When lead(II) oxide in P4/nmm (with the lattice vectors of SnO) is calculated with LDA, the lowest optical-branch frequency at the BZ center (negative for an imaginary mode) is 96.83 cm^-1.
When wurtzite cadmium telluride in P6₃mc is calculated with PET-MAD-S 1.6+D3(BJ) (machine-learned potential), the lowest optical-branch frequency at the BZ center (negative for an imaginary mode) is 28.30 cm^-1.